DFT results

formula & space group & system & functional & remark & result \\
\hline
aminated m-HfO$_{2}$(001) with 3.8 bridging NH$_{2}$/nm² and 3.8 bridging OH/nm² & - & C atom (in C7H5CoO2; bonded to H, 2 C and Co; one of 5 alike) of reacted CoCp(CO)2 (turned into C7H7CoNO2 (with NH2 from the slab, on Hf)), coverage 0.95 per nm² & r²SCAN ΔSCF on r²SCAN+rVV10 geometries & not checked against measurements; the surface is metastable, as it has a lower form; other products may be lower; less sure, as electrons probably drifted into a level that the hole pulls down & core-level C 1s binding-energy shift (relative to C bonded to H, 2 C and Co in gaseous CoCp(CO)2) -1.77 eV; final-state (screening) part of the C 1s shift (relative to C bonded to H, 2 C and Co in gaseous CoCp(CO)2) -1.02 eV \\
otherwise clean GaAs(111)A-2×2 & - & reaction C(CH3)3* → H* + CH2C(CH3)2(g) (β-hydride elimination; the group's β H atom goes to a surface As atom that is bonded to its site) at two bonded surface atoms (Ga-C(CH3)3 and bare As), 1.66 nm² cell & r²SCAN+rVV10 & not checked against measurements & energy barrier 1.93 eV; energy barrier of the reverse surface reaction, from adsorbed products 0.47 eV \\
zero-bias junction of FE Hf$_{0.5}$Zr$_{0.5}$O$_{2}$(001) (Pca2_1) with Ta-terminated TaN(111) on both sides & - & 8 cation planes thick, ordered alloy, rock-salt TaN strained to fit the film, abrupt single-domain model, polarization counted from cubic fluorite, with 1 O added for each outermost cation at its top interface & PBEsol with a finer k-mesh on r²SCAN+rVV10 geometries & not checked against measurements; an electrode reconstructed & E$_{up}$ − E$_{down}$ per unit area 0.39 J m-2 \\
HfZrO4 & Pc & Al on Zr's site next to C on O's site, polar orthorhombic phase, Hf and Zr in alternate (001) planes, charge 0, spin 1/2, on the O site with 1 Hf and 2 Zr at a mean 2.11 Å, about C1 symmetry, nucleus: Hf with 7 O at 2.03 to 2.84 Å and 1 C at 2.31 Å, 2.31 Å from the atom with the most spin & r²SCAN on HSE06 geometries & the isotropic part lacks core polarization & ¹⁷⁷Hf isotropic hyperfine parameter a$_{iso}$ -31.8 MHz; ¹⁷⁷Hf dipolar HFC A$_{dip}$ (A∥ = A$_{iso}$ + 2A_dip) 0.43 MHz \\
cubic TiRu & Pm$\bar{3}$m & substitutional beryllium on the titanium site & r²SCAN & not checked against measurements; may not be converged with the cell's size & defect formation energy of dissolved Be, chemical potentials fixed by bulk Be and bulk Ti 1.06 eV \\
wet-chemical oxidation by aqueous H$_{2}$SO$_{5}$ of the Si-Si bond of SiHF-Si on a Si(100)-like edge of a 10-atom Si cage cluster passivated with H & - & 3 further explicit waters, etchant at 1 mol/L, its parts already together, multistep oxidation & PBE0-D3(BJ)/SMD//B3LYP-D4 & this method missed its lab check; the change with temperature is unreliable & log10 of the Eyring rate constant per bond (s⁻¹) at 80 °C and 1 M preassociated etchant -2.0; log10 of the Eyring rate constant per bond (s⁻¹) at 130 °C and 1 M preassociated etchant -1.4 \\
Ni(tmeda)(C2H5)Cl adsorbed on Al-terminated Ni2Al3(10-11) & - & tmeda: tetramethylethylenediamine & rev-vdW-DF2 & a bond is so stretched that an adsorbate may be little more than its pieces; a pose with a barely broken bond is lower; some starts fell apart, so it may be short-lived & nearest-neighbour Ni_ads–Al_surf distance 2.38 angstrom; nearest-neighbour C_ads–Al_surf distance 2.09 angstrom; nearest-neighbour Cl_ads–Al_surf distance 2.29 angstrom; r(C–C) within the adsorbate 1.53 angstrom; longest C-N bond length in the adsorbate 1.51 angstrom; nickel–chlorine bond length in the adsorbate 2.49 angstrom \\
non-crystalline In–Ga–Zn oxide with [In]:[Ga]:[Zn] = 1:3:6 & - & O atom (bonded to 4 Zn; 3.12 Å from the defect) at two interstitial H from a split H2 (charge 0; as one H on metal and a hydroxyl; the metals nearest to either H are Zn at 1.7 Å, Zn at 1.8 Å, Ga at 2.3 Å, Zn at 2.5 Å and In at 2.7 Å) & r²SCAN & not checked against measurements; a learned potential made the glass; with the core hole its sign may differ & initial-state oxygen 1s core-electron binding energy minus its mean value in the film without defects -0.26 eV; ΔE$_{B}$(O 1s, initial state) with respect to the same site in the defect-free cell 0.19 eV \\
hexagonal WC & P$\bar{6}$m2 & substitutional tin on the carbon site & optB86b-vdW on r²SCAN geometries & not checked against measurements & solution energy of Sn relative to bulk Sn and diamond 9.63 eV \\
cubic perovskite TiSrO$_{3}$ & - & substitutional rhodium on the titanium site & DD-RSH-CAM & a further charge may be stable & lowest stable charge state -1 e \\
zinc-blende ZnSe & F-43m & In on Zn's site next to N on Se's site, charge 0, atom: Zn with 1 N at 1.99 Å and 3 Se at 2.51 to 2.54 Å, 2.0 Å from the defect & r²SCAN & - & ground-state partial charge on zinc from Bader analysis 0.91 e; Δq$_{Bader}$(Zn) relative to the pristine bulk 0.10 e \\
the aqueous cleavage of the Si-N bond of Si(OSi(OH)3)(OH)2-NHSiH3 (a cluster model of nitride with silica on it) by HO2⁻ (keeping its O-O bond) & - & 3 further explicit waters, etchant at 1 mol/L, associative path & PBE0-D3(BJ)/SMD//B3LYP-D4 & this method missed its lab check & free energy of the pre-reaction complex with respect to the isolated reactants at 25 °C -27.7 kJ/mol; G(TS1) − G(separated reactants) for Si–O formation at 25 °C 9.7 kJ/mol; ΔG for forming the first intermediate, an adduct, from the separate reactants at 25 °C -2.1 kJ/mol; relative Gibbs energy of TS2 (hydrogen transfer, 25 °C, separated reactants as zero) 17.1 kJ/mol; free energy of intermediate 2 (an adduct) with respect to the isolated reactants at 25 °C -7.1 kJ/mol; free energy of the third transition state (Si-N bond breaking) with respect to the isolated reactants at 25 °C 4.9 kJ/mol \\